We ran vdW-DF-cx on tetragonal Mg3BN3 (space group P4/mmm, #123) (under biaxial strain of +1.5% in the (001) plane) and found that its energy relative to the unstrained structure is 3.929 meV/atom and its average in-plane stress (tensile positive) is 3.880 GPa.

We ran GFN1-xTB (tight binding) on orthorhombic ordered AlP0.25As0.75 (space group Pmm2, #25) (-4.5% [001] uniaxial strain) and found that its energy relative to the unstrained structure is 6.574 meV/atom and its tension-positive uniaxial stress is -1.989 GPa.

We ran r2SCAN+D3(BJ) on KLa2NbO6 (space group C2/m) (+1.5% biaxial strain in the (010) plane) and found that its energy relative to the unstrained structure is 4.480 meV/atom and its average in-plane stress (tensile positive) is 2.976 GPa.

When rhombohedral ordered GaSe0.5S0.5 (space group R3m, #160) (-1% [1-100] uniaxial strain) is calculated with r2SCAN+D3(BJ), the energy relative to the unstrained structure is 0.753 meV/atom and the tension-positive uniaxial stress is -1.050 GPa.

We ran SevenNet-l3i5 (machine-learned potential) on Ti2Pt2GeSi (space group P-4m2) (-2.4% biaxial strain in the (001) plane) and found that its energy relative to the unstrained structure is 8.500 meV/atom and its average in-plane stress (tensile positive) is -3.194 GPa.

We ran rigid-ion Morse (force field) on tetragonal magnesium zinc oxide Mg2ZnO3 (space group I4/mmm, #139) (-1.2% [110] uniaxial strain) and found that its energy relative to the unstrained structure is 1.082 meV/atom and its tension-positive uniaxial stress is -3.150 GPa.

When In2Al2PAs3 (space group R3m) (+1.12% shear strain between [1-100] and [11-20]) is calculated with r²SCAN, the energy relative to the unstrained structure is 0.398 meV/atom and the shear stress σ_s is 0.456 GPa.

We ran SOGGA on monoclinic indium telluride In2Te (space group C2/m, #12) (under biaxial strain of -4.5% in the (001) plane) (remark: doubtful) and found that its energy relative to the unstrained structure is 13.04 meV/atom.

We ran rVV10 on rhombohedral Sc2SeTe2 (space group R-3m, #166) ([1-100], [11-20] shear strain component = +2.25%) and found that its energy relative to the unstrained structure is 1.324 meV/atom and its shear stress σ_s is 0.665 GPa.

When tetragonal Mn-Pt compound Mn3Pt2 (space group P4/mmm, #123) (uniaxial [100] strain of +2%, laterally clamped) is calculated with PET-OMat-S (machine-learned potential) (remark: not the ground state), the energy relative to the unstrained structure is 4.066 meV/atom and the tension-positive uniaxial stress is 4.343 GPa.

We ran EAM (force field) on tetragonal Ta-Pd compound Ta2Pd (space group P4/nmm, #129) ([001], [100] shear strain component = +1.5%) and found that its energy relative to the unstrained structure is 1.012 meV/atom and its shear stress σ_s is 1.238 GPa.

When zinc-blende MgTe (under biaxial strain of +0.8% in the (001) plane) is calculated with optB88-vdW, the energy relative to the unstrained structure is 0.517 meV/atom and the average in-plane stress (tensile positive) is 0.275 GPa.

When hexagonal ZnTe (space group P63mc, #186) (-1.5% [11-20] uniaxial strain) is calculated with r²SCAN, the energy relative to the unstrained structure is 1.431 meV/atom and the tension-positive uniaxial stress is -1.050 GPa.

When rhombohedral potassium indium chloride KInCl3 (space group R3, #146) (under biaxial strain of -0.5% in the (0001) plane) is calculated with GGA-PBEsol, the energy relative to the unstrained structure is 0.115 meV/atom and the average in-plane stress (tensile positive) is -0.118 GPa.

When trigonal ordered Sc0.5In0.5N (space group P3m1, #156) (-4.5% [1-100] uniaxial strain) is calculated with AM05, the energy relative to the unstrained structure is 12.86 meV/atom and the tension-positive uniaxial stress is -5.816 GPa.

When KCuO (space group I4/mmm) (+1.5% biaxial strain in the (001) plane) is calculated with r²SCAN, the energy relative to the unstrained structure is 2.161 meV/atom and the average in-plane stress (tensile positive) is 1.146 GPa.

When tetragonal sodium mercury selenide Na2HgSe2 (space group I4/mmm, #139) (under biaxial strain of +1.6% in the (001) plane) is calculated with r²SCAN, the energy relative to the unstrained structure is 2.316 meV/atom and the average in-plane stress (tensile positive) is 0.754 GPa.

We ran TM on tetragonal gallium aluminum phosphide Ga2AlP3 (space group I-4m2, #119) (under biaxial strain of -0.75% in the (001) plane) and found that its energy relative to the unstrained structure is 1.007 meV/atom and its average in-plane stress (tensile positive) is -0.883 GPa.

When Mn3Ga2Al (space group Cmmm) (+1.5% shear strain between [010] and [001]) is calculated with PET-OMat-S (machine-learned potential), the energy relative to the unstrained structure is 0.856 meV/atom and the shear stress σ_s is 1.393 GPa.

We ran SevenNet-l3i5 (machine-learned potential) on NiIn2 (space group Fm-3m) (+2% biaxial strain in the (001) plane, other dimensions held) and found that its energy relative to the unstrained structure is 8.101 meV/atom and its average in-plane stress (tensile positive) is 3.031 GPa.

When tetragonal Mg-La-Pd compound Mg2La2Pd (space group I4/mmm, #139) (under biaxial strain of +1.5% in the (001) plane) is calculated with PET-MAD-S 1.6 (machine-learned potential), the energy relative to the unstrained structure is 1.604 meV/atom and the average in-plane stress (tensile positive) is 0.652 GPa.

We ran LDA on monoclinic H4SnP2F2 (space group C2/m, #12) (under biaxial strain of -1% in the (001) plane) and found that its energy relative to the unstrained structure is 0.752 meV/atom and its average in-plane stress (tensile positive) is -0.821 GPa.

When orthorhombic In6PSb5 (space group C222, #21) ([100], [010] shear strain component = +2.25%) is calculated with Hartree-Fock, the energy relative to the unstrained structure is 2.566 meV/atom and the shear stress σ_s is 1.016 GPa.

We ran CHGNet 0.3.0 (machine-learned potential) on foordite (SnNb2O6) (under biaxial strain of -1.5% in the (001) plane) and found that its energy relative to the unstrained structure is 2.363 meV/atom and its average in-plane stress (tensile positive) is -1.809 GPa.

When hexagonal CsPbCO3F (space group P-6m2, #187) (under biaxial strain of +0.5% in the (0001) plane) is calculated with GGA-PBEsol, the energy relative to the unstrained structure is 0.130 meV/atom and the average in-plane stress (tensile positive) is 0.481 GPa.

We ran r2SCAN-L on rhombohedral ordered Cd0.75Hg0.25SbAs (space group R3m, #160) (under biaxial strain of +3% in the (0001) plane) (remark: doubtful) and found that its energy relative to the unstrained structure is 8.073 meV/atom.

When tetragonal cadmium cobalt phosphide CdCo2P2 (space group I4/mmm, #139) (biaxially strained by +1.5% in the (100) plane, cell otherwise fixed) is calculated with MACE-MPA-0 (machine-learned potential), the energy relative to the unstrained structure is 5.009 meV/atom and the average in-plane stress (tensile positive) is 3.792 GPa.

We ran GGA-PBEsol on Al5C3N (space group P63mc) (-3% biaxial strain in the (10-10) plane) and found that its energy relative to the unstrained structure is 24.38 meV/atom and its average in-plane stress (tensile positive) is -11.93 GPa.

We ran LDA on orthorhombic ordered Ga0.2In0.8P0.4As0.6 (space group Imm2, #44) (under biaxial strain of +3% in the (001) plane) and found that its energy relative to the unstrained structure is 11.90 meV/atom and its average in-plane stress (tensile positive) is 2.422 GPa.

We ran r2SCAN+D4 on monoclinic ordered ZnSiP0.5As1.5 (space group C2, #5) (under biaxial strain of +3% in the (001) plane) and found that its energy relative to the unstrained structure is 17.95 meV/atom and its average in-plane stress (tensile positive) is 4.497 GPa.

When monoclinic strontium scandium indium oxide Sr2Sc3InO8 (space group Cm, #8) (under biaxial strain of +1.5% in the (100) plane) is calculated with GGA-PBEsol, the energy relative to the unstrained structure is 4.550 meV/atom and the average in-plane stress (tensile positive) is 3.785 GPa.

We ran LDA on MgZnO2 (space group Pmn21) (+0.8% biaxial strain in the (001) plane) and found that its energy relative to the unstrained structure is 0.546 meV/atom and its average in-plane stress (tensile positive) is 1.031 GPa.